[rev-vdW-DF2//r²SCAN+rVV10] amorphous HfO2 with 6.7×10¹⁴ OH/cm², tetrakis(dimethylamido)hafnium adsorbed on a full inhibitor layer of butylamine (bound by BuNH2 + OH* → C4H10N* + H2O; 4.2 per nm²), 1.19 nm² surface unit cell (remark: not checked against measurements; one patch of a glass that a learned potential made): molecular adsorption energy (negative if bound) = -0.64 eV
[ωB97M-V without VV10//ωB97X-D3(BJ)] gaseous Ga(acac), name: (acetylacetonato)gallium: dipole moment = 3.05 D
[DFT-HSE06] Si-I, As_{Si}–N_{i} center, charge +1, spin 1/2, about C1 symmetry, nucleus: Si with 1 N at 1.74 Å, 2 Si at 2.33 to 2.46 Å and 1 As at 2.40 Å, 2.98 Å from the atom with the most spin (remark: this charge is never the stable one; the isotropic part lacks core polarization): principal ²⁹Si hyperfine value (smallest in size) = -76.5 MHz, principal ²⁹Si hyperfine value (middle in size) = -77.3 MHz, principal ²⁹Si hyperfine value (largest in size) = -80.4 MHz
[rev-vdW-DF2] reaction 2 Ru(Me-amd)2(CO)2(g) + 3 SiH4(g) → Ru2Si3(s) + 6 C2H4(g) + 4 HCN(g) + 4 CO(g) + 4 H2(g) + 4 NH3(g), Me-amd: N,N'-dimethylacetamidinate (remark: this method missed its lab check, putting depositions too far uphill): electronic reaction energy = 8.08 eV, reaction free energy with each gas at 1 bar (200 °C) = -4.44 eV, reaction free energy with each gas at 1 bar (300 °C) = -6.84 eV, reaction free energy with each gas at 1 bar (400 °C) = -9.22 eV
[rev-vdW-DF2] CH3CH(CH3)NCHCHNC(CH2)CH3* → CH3CH(CH3)NCHCHNC(CH)CH3* + H* on Al/Co-terminated CoAl(110) (remark: not checked against measurements): reaction energy (each species adsorbed separately) = -0.27 eV
[r²SCAN+rVV10] (0001)-oriented GaN with NH2 (θ = 0.75) and NH3 (θ = 0.25) on separate top Ga atoms, after F-for-NH2 substitution at an areal density of 8.6 × 10¹⁴ cm⁻², reaction NH2(surface) + HF(g) → F(surface) + NH3(g), surface unit cell of 1.05 nm² (remark: not checked against measurements; the polar slab has an unscreened field): mean reaction energy (from zero up to this coverage) = -0.85 eV, mean reaction energy (from 5.7 per nm² up to this coverage) = -0.50 eV
[harmonic transition-state theory on rev-vdW-DF2] the reaction Rh(acac)3* → Rh(CH3C(O)CHC(CH2)O)(acac)2* + H* on Rh(111) precovered with 0.6 acac per nm², 1.57 nm² cell, acac: acetylacetonate (remark: this method missed its lab check on clean surfaces' barriers; may be too fast, as any rise to the separated fragments isn't counted): log10 of the forward rate constant in s⁻¹ (200 °C) = 10.1, log10 of the forward rate constant in s⁻¹ (300 °C) = 10.6, log10 of the forward rate constant in s⁻¹ (400 °C) = 11.0
[LAK on r²SCAN geometries] amorphous oxide with a metal composition of In:Ga:Zn = 1:3:6, Zn atom (bonded to 4 O; to 5 O without the defect; 3.03 Å from the defect) at an O vacancy (charge +2; the missing O was bonded to 1 In and 3 Zn; nearest metals Zn at 2.2 Å, In at 2.4 Å, Zn at 2.8 Å, Ga at 3.0 Å and Zn at 3.0 Å) (remark: such values missed their lab check; a learned potential made the glass): quadrupole coupling C_Q of ⁶⁷Zn = 28.6 MHz
[RPBE//rev-vdW-DF2] elementary step TaCl2* → TaCl* + Cl* on the N-terminated (10-11) surface of ε-phase TaN: activation barrier from the adsorbed reactant = 0.28 eV
[transition-state theory on optB88-vdW//r²SCAN+rVV10] NH2/NH-terminated amorphous Si3N4 (4.3 NH2/nm², 4.3 NH/nm²), reaction [C5H7O2]* + WF6 → F* + [C5H7O2]WF5 at a full inhibitor layer of acetylacetone (enol) (bound by Hacac + NH2* → C5H7O2* + NH3; 3.4 per nm²), at a gas pressure of 10 Pa, in a 1.16 nm² simulation cell (remark: not checked against measurements; a higher saddle may lie on the way; an unconfirmed saddle; its edge-sharing tetrahedra may be unusually reactive; one patch of a glass that a learned potential made; the slab has a lower form; with estimated vibrations): log10 of the net rate per site in s⁻¹, ignoring competing reactions (250 °C) = -25.1, log10 of the net rate per site in s⁻¹, ignoring competing reactions (400 °C) = -19.3, log10 of the net rate per site in s⁻¹, ignoring competing reactions (550 °C) = -15.6
[transition-state theory on optB88-vdW//r²SCAN+rVV10] bare tungsten(110), Mo(CO)6 adsorbed on a full inhibitor layer of 2,2,6,6-tetramethyl-3,5-heptanedione (enol) (bound by Hthd → C11H19O2* + ½ H2; 1.3 per nm²), less one molecule per cell,, 1.48 nm² surface unit cell (remark: not checked against measurements; the adsorbed molecule has taken so much charge that it has all but reacted; with estimated vibrations): Arrhenius activation energy of molecular desorption (250 °C) = 4.80 eV, log10 of the rate constant of molecular desorption in s⁻¹ (150 °C) = -37.7, log10 of the rate constant of molecular desorption in s⁻¹ (250 °C) = -26.7, log10 of the rate constant of molecular desorption in s⁻¹ (350 °C) = -19.3
[harmonic transition-state theory on rev-vdW-DF2] reaction Mo(N(CH3)2)(NH2)* → Mo(N(CH3)2)* + NH2* on Mo/N-terminated β-Mo2N(001) (remark: this method missed its lab check on barriers): log10 of the forward rate constant in s⁻¹ (200 °C) = 1.7, log10 of the forward rate constant in s⁻¹ (300 °C) = 3.7, log10 of the forward rate constant in s⁻¹ (400 °C) = 5.1, log10 of the backward rate constant in s⁻¹ (300 °C, per site at unit coverages) = 11.4
[ωB97X-D3(BJ)] gas-phase proton-transfer reaction RuF5 + N2H4 → Ru(NH2NH)F4 + HF: activation entropy at 298 K and 1 bar (from separated reactants, doublet path) = -187.1 J/(mol K), zero-point contribution to the activation enthalpy (from separated reactants, doublet path) = 0.6 kJ/mol
[HSE06 on r²SCAN geometries] SiGe (F-43m) with Al replacing 3.12% of the Ge atoms (7.3×10²⁰ cm⁻³), ordered alloy, neutral dopants in a periodic supercell, undoped r2SCAN lattice parameters, without SOC (remark: not checked against measurements): dopant scattering potential for holes (rms matrix element times cell volume, between states 0.57 Å⁻¹ apart and 0.34 eV from the band edge) = 62 eV Å³
[RPBE on r²SCAN+rVV10 geometries] short-circuited Ru(0001)/Pca2_1-Hf0.5Zr0.5O2(111)/Ru(0001) heterostructure, 6 cation planes thick, ordered alloy, hcp Ru strained to fit the film, abrupt single-domain model, polarization counted from cubic fluorite, with Si in place of all the outermost cations at its top interface, polarized toward the top interface (remark: not checked against measurements; the film became distorted at an interface): out-of-plane electric field in the film (negative if it opposes the polarization) = 3.0 MV/cm
[transition-state theory on r²SCAN+rVV10] amorphous SiO2 with 4.1×10¹⁴ OH/cm², reaction SiMe2(nBu)(NMe2) → SiC8H21N(H)* (in which the surface's O-H bond parts, with what it took from the surface in brackets; SiMe2(nBu)(NMe2) = butyl(dimethylamino)dimethylsilane), at a gas pressure of 10 Pa, in a 1.45 nm² simulation cell (remark: this method missed its lab check on sticking probabilities; one patch of a glass that a learned potential made; the product can fall back, so it assumes a further step that takes 1 s; the saddle may be that of another motion; the slab has a lower form): log10 of the net rate per site in s⁻¹, ignoring competing reactions (150 °C) = 0.2, log10 of the net rate per site in s⁻¹, ignoring competing reactions (250 °C) = -2.9, log10 of the net rate per site in s⁻¹, ignoring competing reactions (350 °C) = -5.1, log10 of the net rate per site in s⁻¹, ignoring competing reactions (450 °C) = -6.6
[PBEsol on r²SCAN+rVV10 geometries] substrate-free ZrO2 film with a thickness of 6 cation layers, cut parallel to the (100) plane of the polar Pca21 crystal, c as the polar axis, lateral cell dimensions optimized, areas of the unrelaxed slab, no adsorbates (remark: not checked against measurements; the film left that phase as it relaxed, and what it became depends on the search): excess energy per surface area (mean of both faces, relative to the crystal) = 1.039 J/m², energy relative to the bulk monoclinic (P21/c) phase = 330.6 meV per cation, magnitude of the difference between its faces' vacuum levels = 0.00 eV
[DFT-PBEsol] Mn diffusion along the coincidence interface of Cu(111) with Si-terminated 3C-SiC(111), coincidence-site match of 13:9 surface cells, θ = 13.9°, SiC strain -1.4%, -1.4% (remark: the same calculation in r2SCAN missed its lab check; an idealized interface): migration barrier of the pair of substitutional Mn and a vacancy on Cu sites (along [-101]) = 1.11 eV, migration barrier of the pair of substitutional Mn and a vacancy on Cu sites (along [1-21]) = 1.11 eV
[B2GP-PLYP-D3(BJ)//ωB97X-D3(BJ)] the gas-phase dissociative ionization e⁻ + Mo(NtBu)2(NH2) → Mo(NtBu)(NH2)⁺ + NtBu + 2 e⁻ (remark: not checked against measurements; spin-contaminated): thermochemical threshold energy at 0 K = 11.78 eV
[ωB97M-V/C-PCM//B3LYP-D4 with no outer waters] aqueous-phase conversion of [Bi(H2O)8]³⁺ to [Bi(C2H6O7P2)(H2O)6]⁺ by uptake of C2H6O7P2²⁻ and loss of 2 H2O, ligand, in any protonation state: 1-hydroxyethane-1,1-diphosphonate (remark: the same calculation in ωB97M-V/SMD missed its lab check): log10 of the binding constant at 25 °C = 31.7
[rev-vdW-DF2] substitutional Ni on the Se site in freestanding 1T-PtSe2 monolayer (remark: depends on the cell's size; a lower bound, as the guest's own compounds aren't counted; not checked against measurements): formation energy when neutral (Pt-rich, with Ni from fcc Ni) = 1.51 eV, formation energy when neutral (Se-rich, with Ni from fcc Ni) = 1.95 eV
[DFT-r2SCAN] amorphous InGaZnO4 (cooled at 3 K/ps), Zn atom (bonded to 4 O at 1.88 to 2.11 Å), defect-free, quenched sample 3 (remark: such values missed their lab check; a learned potential made the glass): quadrupole coupling C_Q of ⁶⁷Zn = 27.1 MHz, field-gradient asymmetry η = 0.64
[DFT-r2SCAN] a-InGaO (In:Ga = 1:1), In atom (bonded to 6 O; 2.74 Å from the defect) at an O vacancy (charge +2; the missing O was bonded to 3 In and 1 Ga; nearest metals Ga at 2.0 Å, In at 2.3 Å, In at 2.5 Å, In at 2.7 Å and In at 3.3 Å) (remark: such values missed their lab check, which had only other elements; a learned potential made the glass; the sign means little, as η is near 1): quadrupole coupling C_Q of ¹¹⁵In = -156 MHz, field-gradient asymmetry η = 0.91
[CCSD(T)//ωB97X-D3(BJ)] gas-phase dissociative electron attachment e⁻ + BMe(OH) → BMe + OH⁻ (remark: not checked against measurements): thermochemical threshold energy at 0 K = 3.27 eV
[PBE0-D3(BJ)/SMD//B3LYP-D4 with no outer waters] aqueous-phase conversion of [TiO(OH)4]²⁻ to [TiO(C2O4)(OH)2]²⁻ with uptake of one C2H2O4 and release of 2 H2O, ligand, in any protonation state: oxalate (remark: not checked against measurements, and ωB97M-V/SMD's mean absolute error on binding constants is 8.1 log units): log10 of the equilibrium constant at 25 °C = 28.4
[RPBE//rev-vdW-DF2] scission of chemisorbed SiI into I and Si adatoms on Si-terminated NbSi2(10-12) (remark: not checked against measurements; a pose with a barely broken bond is lower): reaction energy (each species adsorbed separately) = -0.15 eV
[HSE06 (partly with r²SCAN force constants) + T-matrix and Boltzmann transport] wurtzite AlN (space group P63mc), Ga on Al's site, neutral, 1e20 defects/cm³ (remark: the same calculation in r2SCAN missed its lab check): mean phonon-defect scattering rate (2 THz) = 0.37 ns⁻¹, mean phonon-defect scattering rate (3 THz) = 2.7 ns⁻¹, mean phonon-defect scattering rate (4 THz) = 16 ns⁻¹, mean phonon-defect scattering rate (6 THz) = 190 ns⁻¹, mean phonon-defect scattering rate (8 THz) = 61 ns⁻¹, mean phonon-defect scattering rate (12 THz) = 57 ns⁻¹
[DFT-r2SCAN] amorphous oxide with a metal composition of In:Ga:Zn = 1:1:4, Zn atom (bonded to 4 O; to 5 O without the defect; 2.48 Å from the defect) at an O vacancy (charge +2; the missing O was bonded to 1 In and 3 Zn; nearest metals In at 1.6 Å, Zn at 2.5 Å, Zn at 2.5 Å, Zn at 2.7 Å and Ga at 3.0 Å) (remark: not checked against measurements; a learned potential made the glass; without the cell's charged background, about 0.2 eV higher per unit of positive charge; with the core hole its sign may differ): initial-state Zn 1s binding-energy shift (relative to its element's mean in the defect-free film) = 0.17 eV, initial-state Zn 1s binding-energy shift (relative to the same atom without the defect) = 0.18 eV
[LAK on r²SCAN geometries] a-GaZnO (Ga:Zn = 1:5), O vacancy (charge +1; the missing O was bonded to 1 Ga and 3 Zn; nearest metals Ga at 1.8 Å, Zn at 2.3 Å, Zn at 2.3 Å, Zn at 2.4 Å and Zn at 3.5 Å) (remark: not checked against measurements; a learned potential made the glass; this form is never the stable one in HSE06): standard deviation of the whole ESR pattern from In, Ga and H hyperfine splittings = 70.3 mT, standard deviation of the whole ESR pattern from In, Ga and H hyperfine splittings (without the nucleus that adds most) = 0.8 mT, participation ratio of the spin (as a share of a cell of about 150 atoms) = 0.045
[ωB97X-D3(BJ)] gaseous SnF2(OH)⁻, singlet, anion of: difluoro(hydroxo)tin: Hirshfeld charge on the Sn atom = 0.19 e, Hirshfeld charge on each F atom = -0.41 e, Hirshfeld charge on the hydroxo ligand = -0.36 e
[ωB97M(2)//PBE0-D3(BJ)] gas-phase reaction P(NMe2)3 + NH3 → P(NH2)(NMe2)2 + HNMe2 (remark: not checked against measurements): reaction enthalpy at 298 K = 13.0 kJ/mol
[DFT-HSE06] substitutional nitrogen impurity (N_O) in amorphous In-Ga-Zn-O of composition In:Ga:Zn = 1:1:2, O site, first coordination shell in the undefected structure: 2 Ga (1.86, 1.88 Å) + 1 Zn (1.99 Å) (remark: a learned potential made the glass; not checked against measurements, and a related check on crystals missed; one site in one model): reaction energy of filling the O vacancy (negative if favourable) (from ½N2, charge 0 when empty and -1 when filled, Fermi level at the conduction band minimum) = 0.00 eV, reaction energy of filling the O vacancy (negative if favourable) (from ½N2, charge +2 when empty and -1 when filled, Fermi level at the conduction band minimum) = -0.68 eV